Computed values

When CHfN2Zr2 [P3m1] (under an applied pressure of 8 GPa) is calculated with PBE, the unit-cell parameter a is 3.234 Å, the cell parameter along the c axis is 7.901 Å, the D_calc is 9.302 g/cm3, the average nearest-neighbour interatomic distance is 2.271 Å, the minimum first-shell distance around N is 2.262 Å and the maximum first-shell N–neighbour separation r_max is 2.313 Å.
When gold copper oxide (AuCu3O8) [Amm2] is calculated with PBE+D3(BJ) (remark: doubtful), the unit-cell parameter a is 9.167 Å and the maximum first-shell O–neighbour separation r_max is 2.047 Å.
When CoPt3Al2 [Pmma] is calculated with PBE, the unit-cell parameter a is 15.96 Å, the lattice constant b is 3.969 Å and the cell parameter along the c axis is 5.357 Å.
We ran PBEsol on Al2PAs [P3m1] and found that its unit-cell parameter a is 3.931 Å, its cell parameter along the c axis is 6.459 Å, its D_calc is 3.071 g/cm3 and its average nearest-neighbour interatomic distance is 2.394 Å.